Simulation summary

We ran PBE0-D3(BJ)/SMD//B3LYP-D4 on cleavage of the Si–O bond in Si(OSiH₃)(CH₃)₂-OSiH₃, a molecular model of low-k organosilicate glass, by aqueous H₃PO₄ (3 further explicit waters, etchant at 1 mol/L, direct path with no adduct) (remark: this method missed its lab check) and found that its Gibbs energy of the reactant complex relative to the separated reactants (25 °C) is 25.7 kJ/mol, its Gibbs energy of the transition state relative to the separated reactants (Si-O forms, Si-O breaks and 4 H transfers, 25 °C) is 94.3 kJ/mol and its Gibbs energy of the product complex relative to the separated reactants (25 °C) is 13.4 kJ/mol.

When one Ag atom on free-standing pristine monolayer 1H-WSe₂, at 2% biaxial tension is calculated with RPBE on r2SCAN+rVV10 geometries (remark: the same calculation in r2SCAN+rVV10 missed its lab check), the binding energy (at its deepest site, against the free atom, positive if bound) is 0.07 eV and the energy relative to the free atom (at the transition state for passing through) is 3.90 eV.

When an isolated Na⁰–As⁰ atom pair (lowest electronic state found, spin-unrestricted) is calculated with scalar-relativistic MP2 (remark: unlike r2SCAN's), the net number of unpaired spins (1.6 Å apart) is 0.00.

When a vacant O site near the interface of (001)-oriented monoclinic HfO₂ on amorphous SiO₂ (0.6 Å into the amorphous SiO2 from interface 1, at a site bonded to 1 Hf + 1 Si) is calculated with r2SCAN (remark: one site in one model; the same calculation in HSE06 missed its lab check), the effective correlation energy U (charge +1) is -1.43 eV, the effective correlation energy U (charge 0) is 2.11 eV and the effective correlation energy U (charge -1) is 0.34 eV.

When the elementary step Ti(CH₃)Cl₃* → Ti(CH₂)Cl₃* + H* at the N/Ti-terminated (100) surface of TiN is calculated with rev-vdW-DF2 (remark: this method puts whole depositions too far uphill), the reaction energy (each species adsorbed separately) is 1.05 eV.

When gaseous HfCl3(NHtBu)⁻ (doublet, anion of: (tert-butylamido)trichlorohafnium) is calculated with ωB97X-D3(BJ), the Hirshfeld spin population on the tert-butylamido ligand is 0.06.

When the gas-phase reaction Hf(NMe2) → Hf + NMe2 is calculated with a collision-limit estimate on CCSD(T)//PBE0-D3(BJ) (remark: not checked against measurements; spin-orbit coupling is treated only roughly), the log10 of an upper bound on the high-pressure rate constant in s⁻¹ (200 °C) is -22.4, the log10 of an upper bound on the high-pressure rate constant in s⁻¹ (300 °C) is -15.6 and the log10 of an upper bound on the high-pressure rate constant in s⁻¹ (400 °C) is -10.8.

We ran B2GP-PLYP-D3(BJ)//ωB97X-D3(BJ) on gaseous SiPhF3 (name: trifluoro(phenyl)silane) (remark: not checked against measurements; the ion is at best metastable; a dipole-bound anion wouldn't show in this basis) and found that its adiabatic electron affinity is -0.15 eV.

We ran ωB97M-V//PBE0-D3(BJ) on the gas-phase reaction GaCl2(OiPr) → GaHCl2 + Me2CO (remark: not checked against measurements) and found that its activation enthalpy at 298 K (one step) is 115.7 kJ/mol, its Gibbs energy of activation at 298 K and 1 bar (one step) is 120 kJ/mol, its Gibbs energy of activation at 500 K and 1 bar (one step) is 122 kJ/mol and its Gibbs energy of activation at 700 K and 1 bar (one step) is 123 kJ/mol.

When gaseous FeCpCl (name: chloro(cyclopentadienyl)iron) is calculated with PBE0-D3(BJ)//ωB97X-D3(BJ) (remark: not checked against measurements), the vertical ionization energy is 8.37 eV, the vertical electron affinity is 0.99 eV, the adiabatic electron affinity is 1.05 eV and the anion vertical detachment energy is 1.07 eV.

We ran r2SCAN on strontium-doped ZrO₂ in the polar Pca2_1 phase, Sr on 3.12% of cation sites with compensating V_O on 1.56% of O sites ((001) film at -2% biaxial strain, one quasi-random Zr31SrO63 cell) (remark: not checked against measurements) and found that its mean static permittivity (at fixed strain) is 24.2, its static permittivity normal to the film (at fixed strain) is 27.4, its mean optical permittivity is 4.98, its static permittivity along the long axis a (at fixed strain) is 20.7, its static permittivity along b (at fixed strain) is 24.4 and its static permittivity along the polar axis c (at fixed strain) is 27.4.

When an H atom (neighbours In at 1.90 Å (which has 5 O), In at 1.92 Å (5 O); nearest O at 2.67 and 2.75 Å) at interstitial H (charge -1; as H on metal; nearest metals In at 1.9 Å, In at 1.9 Å, Ga at 3.2 Å, Ga at 3.2 Å and Zn at 3.3 Å) in low-density amorphous InGaZnO₄ (4.75 g/cm³) is calculated with HSE06 on r2SCAN geometries (remark: such values missed their lab check, which had only other elements; a learned potential made the glass; usually not the lowest form at this charge; includes a lasting rearrangement of the glass), the quadrupole coupling C_Q of ²H is 0.060 MHz and the field-gradient asymmetry η is 0.21.